DFT results

Within HSE06-D3(BJ)//r2SCAN+rVV10, the reaction Hf* + 4 F* + 3 CH3OH(g) → Hf vacancy + HfF(OCH3)3(g) + 3 HF(g) at a top Hf atom (originally bonded to 6 F; already out on the surface, 6.3 Å from its lattice site) on fluorinated monoclinic HfO2(-111) surface at a F coverage of 18.3 nm⁻² (restructured surface, 1.31 nm² supercell) (remark: r2SCAN+rVV10 missed its lab check on which materials etch; the surface has many rebuilt forms, and lower ones may exist; the surface is metastable, as it has a lower form) is found to have an energy of the overall reaction per atom removed of 3.64 eV.
Within RPBE//r2SCAN+rVV10, the etch reaction GaF3(s) + 3 iPrOH(g) → Ga(OiPr)3(g) + 3 HF(g) of GaF3 in its bulk form in R-3c (remark: only r2SCAN+rVV10 has a lab check's verdict) is found to have an energy of the overall reaction per atom removed of 2.14 eV.
The reaction Al* + 3 F* + TMEDA(g) → Al vacancy + AlF3(TMEDA)(g) (TMEDA = tetramethylethylenediamine) at a top Al atom (originally bonded to 5 F) on amorphous-phase AlF3 (periodic surface cell, 1.39 nm² in area) was studied in HSE06-D3(BJ)//r2SCAN+rVV10 (remark: not checked against measurements; one site of one small amorphous model), where its energy of the overall reaction per atom removed equals 1.82 eV.
Within ωB97M-V//r2SCAN+rVV10, the etch reaction SnF4(s) + 4 HI(g) → SnI4(g) + 4 HF(g) of SnF4 in its bulk form in I4/mmm (remark: only r2SCAN+rVV10 has a lab check's verdict) is found to have an energy of the overall reaction per atom removed of -0.63 eV.
Within HSE06-D3(BJ)//r2SCAN+rVV10, the reaction Hf* + 4 F* + 4 H2O(g) → Hf vacancy + Hf(OH)4(g) + 4 HF(g) at a top Hf atom (originally bonded to 6 F) on HfF4(100) (1.52 nm² cell) (remark: r2SCAN+rVV10 missed its lab check on which materials etch) is found to have an energy of the overall reaction per atom removed of 5.35 eV.
The reaction Sc* + 3 F* + 2 H2O(g) → Sc vacancy + ScF(OH)2(g) + 2 HF(g) at a top Sc atom (originally bonded to 5 F) on fivefold site on the (100) surface of ScF3 (periodic surface cell, 1.62 nm² in area) was studied in HSE06-D3(BJ)//r2SCAN+rVV10 (remark: r2SCAN+rVV10 missed its lab check on which materials etch; includes a rearrangement of the surface; the vacancy's form may be peculiar to r2SCAN+rVV10), where its energy of the overall reaction per atom removed equals 7.00 eV.
The reaction Sn* + 4 F* + 2 PMe3(g) → Sn vacancy + SnF4(PMe3)2(g) at a top Sn atom (originally bonded to 5 O and 1 F) on fluorinated rutile SnO2(110), with 9.3 F per nm² (1.29 nm² cell) was studied in r2SCAN+rVV10 (remark: not checked against measurements; sensitive to the slab's thickness), where its energy of the overall reaction per atom removed equals 3.20 eV.